compound & space group & theory & remark & bulk/shear modulus ratio & longitudinal sound velocity [km/s] & transverse acoustic velocity [km/s] & vm [km/s] & ΘD [K] & κL,min [W m⁻¹ K⁻¹] \\
\hline
Co5Sc4Ti & P4/mmm & r²SCAN & metallic, and in good metals electrons carry most of the heat & 1.56 & 5.96 & 3.50 & 3.88 & 468 & 1.2 \\
IrNdSi & P213 & r²SCAN & metallic, and in good metals electrons carry most of the heat & 6.50 & 4.06 & 1.45 & 1.65 & 177 & 0.51 \\
InRh5V4 & P4/mmm & r²SCAN & metallic, and in good metals electrons carry most of the heat & 2.25 & 5.92 & 3.13 & 3.50 & 430 & 1.2 \\
AsCa3P & P21/c & r2SCAN+rVV10 & - & 1.70 & 5.32 & 3.05 & 3.39 & 339 & 0.72 \\
C10H12BrNO3 & P21 & r2SCAN+rVV10 & - & 2.13 & 3.48 & 1.87 & 2.09 & 293 & 0.89 \\
CaScPd2As2 & P63/mmc & r²SCAN & metallic, and in good metals electrons carry most of the heat & 2.57 & 4.56 & 2.31 & 2.59 & 288 & 0.71 \\
B4LaRu4 & P42/n & r²SCAN & metallic, and in good metals electrons carry most of the heat & 2.25 & 6.63 & 3.50 & 3.91 & 500 & 1.4 \\
CoFe2NPt & P4/mmm & r²SCAN & metallic, and in good metals electrons carry most of the heat & 2.29 & 5.50 & 2.89 & 3.23 & 429 & 1.2 \\